Computed values

Task: estimate the HSE result for cubic Rb2LiAlH6 (space group Fm-3m).
Answer: electron effective mass m* 0.44 mₑ

Task: estimate the DFT-LDA result for monoclinic YScGe2O7 (space group C2).
Answer: electron effective mass m* 0.47 mₑ

Q: What does vdW-DF-cx give for monoclinic Ge6SSe4Te (space group Cm) (remark: doubtful: the gap is so narrow that the bands may be inverted)?
A: The electron effective mass m* is 0.26 mₑ.

Task: estimate the HSE result for rhombohedral Na2InBiI6 (space group R3) (+0.5% biaxial strain in the (0001) plane) (remark: doubtful: the k-points may have missed a band edge, or a crossing of bands).
Answer: electron effective mass m* 0.80 mₑ

Q: What does DFT-LDA give for Cu3VSe2Te2 (space group I-4m2) (remark: doubtful)?
A: The electron effective mass m* is 1.36 mₑ.

Task: estimate the N12 result for Ca4Hf3O10 (space group I4/mmm).
Answer: electron effective mass m* 0.55 mₑ

Task: estimate the GGA-PBEsol result for cubic KCaHgSb (space group P-43m) (on the lattice of KBaHgSb).
Answer: electron effective mass m* 0.46 mₑ

Q: What does r²SCAN give for cubic CaGeS2 (space group Fd-3m)?
A: The electron effective mass m* is 0.36 mₑ.

Q: What does r²SCAN give for a sheet of ordered In0.5Ga0.5S0.5Se0.5?
A: The electron effective mass m* is 0.31 mₑ.

Task: estimate the mBJ result for KH2PO3Se (space group Cm) (+3.6% shear strain between [100] and [010]).
Answer: electron effective mass m* 0.86 mₑ

Q: What does r²SCAN give for monoclinic SrTi3O7 (space group P2_1/m) (+2% uniaxial strain along [100], other dimensions held)?
A: The electron effective mass m* is 1.68 mₑ.

Q: What does LDA (VWN) give for rhombohedral LaYScAlO6 (space group R3) (remark: doubtful)?
A: The electron effective mass m* is 1.71 mₑ.

Q: What does GGA-PBEsol give for hexagonal Ba3Sb2P (space group P-62m) (remark: doubtful: the gap is so narrow that the bands may be inverted)?
A: The electron effective mass m* is 0.14 mₑ.

Task: estimate the WC result for orthorhombic bismuth antimonate (space group Cmc2_1).
Answer: electron effective mass m* 1.23 mₑ

Q: What does N12 give for Mg4SSe2Te (space group Aem2)?
A: The electron effective mass m* is 0.23 mₑ.

Task: estimate the GGA-PBEsol result for monoclinic ordered GaP0.4As0.4Sb0.2 (space group C2).
Answer: electron effective mass m* 0.05 mₑ